According to r2SCAN+D3(BJ), tetragonal BiSbOS2 (P4/nmm) (under biaxial strain of -3% in the (001) plane) has a lattice parameter a of 3.774 angstrom, a unit-cell edge length c of 14.02 angstrom, a D_calc of 6.836 g/cc, an avg. NN distance rNN of 2.415 angstrom, a minimum first-shell distance around O of 2.296 angstrom and a longest center-to-vertex distance in the O coordination polyhedron of 2.296 angstrom. According to r2SCAN+rVV10, monoclinic Ge2TeSe4S2 (C2) (uniaxial strain ∥ [010]: -2%) has a lattice parameter a of 6.360 angstrom, a unit-cell edge length b of 10.79 angstrom, a unit-cell edge length c of 6.241 angstrom, a D_calc of 5.064 g/cc, an avg. NN distance rNN of 2.503 angstrom and a minimum first-shell distance around Se of 2.544 angstrom. According to PBEsol, hexagonal AuPdBa2P2 (P-6m2) (at 6 GPa) has a lattice parameter a of 4.178 angstrom, a unit-cell edge length c of 8.922 angstrom, a D_calc of 7.879 g/cc, an avg. NN distance rNN of 2.687 angstrom, a minimum first-shell distance around Ba of 3.236 angstrom and a longest center-to-vertex distance in the Ba coordination polyhedron of 3.335 angstrom. According to PBEsol, rhombohedral HgMgS2 (R-3m) has a lattice parameter a of 3.935 angstrom, a unit-cell edge length c of 21.33 angstrom, a D_calc of 5.035 g/cc and an avg. NN distance rNN of 2.379 angstrom.